First-principles data

Crystal	Symmetry	Method	Index of refraction at 589 nm for light polarized perpendicular to the c-axis	Refractive index n_c at 589 nm
CsLaMgI6	P312	r2SCAN shifted to the HSE06 gap + spin-orbit coupling	1.95	1.90